tetragonal Zn₂GaNi (space group No. 123) | PBEsol | D(E) averaged from about 0.2 eV below to about 0.2 eV above EF 0.392 states/eV per atom
tetragonal SnHgSTe (space group No. 123) | PBE | D(E) averaged from about 0.2 eV below to about 0.2 eV above EF 0.267 states/eV per atom | Fermi-surface average of vF 7.315 10⁵ m/s
Re₂TaS₅Se, 2D sheet, uniaxially strained in-plane by +1.2%, normal to a shortest lattice vector | PBE (remark: doubtful: the average over energy may be far from the value at the Fermi level itself, and can even change the other way) | D(E) averaged from about 0.2 eV below to about 0.2 eV above EF 0.386 states/eV per atom
B2 AlRu, biaxially strained by -2.4% in the (001) plane | PBE | D(E) averaged from about 0.2 eV below to about 0.2 eV above EF 0.769 states/eV per atom | Fermi-surface average of vF 5.638 10⁵ m/s | total energy per atom referenced to zero strain 17.01 meV per atom | average in-plane stress (tensile positive) -8.605 GPa
hexagonal ReMoTe₄ (space group No. 187) | LDA | D(E) averaged from about 0.2 eV below to about 0.2 eV above EF 0.640 states/eV per atom | largest local spin magnetic moment μ_spin 0.000 μ_B
hexagonal ReMoS₄ (space group No. 187) | LDA | D(E) averaged from about 0.2 eV below to about 0.2 eV above EF 0.556 states/eV per atom
β-brass (ZnCu) (space group Pm-3m) | PBEsol | D(E) averaged from about 0.2 eV below to about 0.2 eV above EF 0.244 states/eV per atom | Fermi-surface average of vF 12.94 10⁵ m/s | Voigt–Reuss–Hill shear modulus 38.93 GPa | E_VRH 106.6 GPa | C11 145.7 GPa | C12 131.3 GPa; vs lab value: shear modulus 36.9 GPa (298 K, Hill average of single-crystal elastic constants, ultrasonic), C11 129.1 GPa (bcc, single crystal, ordered), C12 109.1 GPa (beta-brass, single crystal, 298 K, ultrasonic pulsing); ZnCu (bcc): Young's modulus 98.067 GPa (polycrystal)
hexagonal CoCuMn₂Ge₂ (space group No. 187), uniaxial [1-100] strain of +1.6% | PBE | D(E) averaged from about 0.2 eV below to about 0.2 eV above EF 0.721 states/eV per atom | degree of spin polarisation around EF -15.41 % | largest local spin magnetic moment μ_spin 2.892 μ_B | total energy per atom referenced to zero strain 1.453 meV per atom | uniaxial tensile stress (negative in compression) 2.345 GPa
Ba2CuTeO6 (space group I4/mmm) | PBEsol | D(E) averaged from about 0.2 eV below to about 0.2 eV above EF 0.173 states/eV per atom | degree of spin polarisation around EF -60.21 % | largest local spin magnetic moment μ_spin 0.600 μ_B
rhombohedral Al₄AuPd (space group No. 166) | r2SCAN | D(E) averaged from about 0.2 eV below to about 0.2 eV above EF 0.330 states/eV per atom
orthorhombic CoRu₇ (space group No. 47), biaxially strained by +2.4% in the (001) plane | PBE | D(E) averaged from about 0.2 eV below to about 0.2 eV above EF 1.265 states/eV per atom | degree of spin polarisation around EF -8.00 % | largest local spin magnetic moment μ_spin 1.281 μ_B | total energy per atom referenced to zero strain 26.98 meV per atom | average in-plane stress (tensile positive) 13.11 GPa
trigonal GaIn₂Se₂S₂ (space group No. 156), P = 4 GPa | optB88-vdW | D(E) averaged from about 0.2 eV below to about 0.2 eV above EF 0.451 states/eV per atom
tetragonal Al₂RhRu (space group No. 123) | r²SCAN+rVV10 | D(E) averaged from about 0.2 eV below to about 0.2 eV above EF 0.345 states/eV per atom | Fermi-surface average of vF 6.687 10⁵ m/s
CuSbSe2 (space group P4mm) | LDA | D(E) averaged from about 0.2 eV below to about 0.2 eV above EF 0.242 states/eV per atom | Fermi-surface average of vF 9.287 10⁵ m/s
trigonal AuCu₂Ag (space group No. 156), biaxially strained by -1.2% in the (10-10) plane | revPBE | D(E) averaged from about 0.2 eV below to about 0.2 eV above EF 0.303 states/eV per atom | Fermi-surface average of vF 11.12 10⁵ m/s | average in-plane stress (tensile positive) -1.714 GPa
ThCr2Si2-type Pd₂LaAs₂ | WC | D(E) averaged from about 0.2 eV below to about 0.2 eV above EF 0.334 states/eV per atom